First-principles data

According to DFT-r2SCAN, a film, in (10-10) orientation, of Fe3Ga (about 13 Å thick, with Co for the outermost Fe) has a work function φ of 4.82 eV.